DFT results

[LDA] (110) IrTi₂V₂ surface [I4/mmm, No. 139], 8.6 Å thick: D(E) averaged from about 0.2 eV below to about 0.2 eV above EF = 1.035 states/eV per atom
[HSE06] (110) Au₄Mg₃Zn surface [P4/mmm, No. 123], 6.9 Å thick: D(E) averaged from about 0.2 eV below to about 0.2 eV above EF = 0.231 states/eV per atom
[HSE06] (001) AlPtSc surface [Pnma, No. 62], 7.5 Å thick: D(E) averaged from about 0.2 eV below to about 0.2 eV above EF = 0.421 states/eV per atom
[r2SCAN] (100) Mo₄TaW surface [Cmmm, No. 65], 6.7 Å thick: D(E) averaged from about 0.2 eV below to about 0.2 eV above EF = 1.013 states/eV per atom
[r2SCAN] (110) Cd₂SSe surface [I4₁/amd, No. 141], 5.9 Å thick: D(E) averaged from about 0.2 eV below to about 0.2 eV above EF = 0.255 states/eV per atom
[LDA] CoNiSn₄ [R3̄m, No. 166]: D(E) averaged from about 0.2 eV below to about 0.2 eV above EF = 0.423 states/eV per atom
[r2SCAN+SOC] (010) Hf₂N₆Sc₃Zr surface [C2/m, No. 12], 4.8 Å thick: D(E) averaged from about 0.2 eV below to about 0.2 eV above EF = 0.510 states/eV per atom
[r2SCAN] (110) AuMg₂Sn surface [P4/mmm, No. 123], 6.9 Å thick (remark: doubtful): D(E) averaged from about 0.2 eV below to about 0.2 eV above EF = 0.448 states/eV per atom